{"compound": "Sr4Te3Se", "space_group": "Pm-3m", "method": "PBE", "E_form [eV atom⁻¹]": -1.83}
{"compound": "La2CeIr9", "space_group": "R3m", "method": "SCAN", "remark": "doubtful: it includes the strain energy of another functional's geometry", "E_form [eV atom⁻¹]": -0.62}
{"compound": "GaAlP2", "space_group": "R3m", "method": "PBE+D3(BJ)", "remark": "doubtful: it includes the strain energy of another functional's geometry", "E_form [eV atom⁻¹]": -0.49}
{"compound": "InAlSe2", "system": "sheet", "method": "PBEsol", "E_form [eV atom⁻¹]": -0.56}
{"compound": "rhombohedral ordered Ge1.5Sn1.5N4", "space_group": "R-3m", "method": "PBE", "E_form [eV atom⁻¹]": 0.22}
{"compound": "orthorhombic Ba2SrHfTi2O9", "space_group": "Cmmm", "method": "r2SCAN", "E_form [eV atom⁻¹]": -3.55}
{"compound": "WC-type MoN", "space_group": "P-6m2", "method": "SevenNet-l3i5 (machine-learned potential)", "E_form [eV atom⁻¹]": -0.34, "lab value": "MoN (phase not stated): formation enthalpy = -17 kcal/mol, or -0.369 eV/atom"}
{"compound": "tetragonal ordered In0.8Ga0.2Sb", "space_group": "I-4m2", "method": "PBE", "E_form [eV atom⁻¹]": -0.11}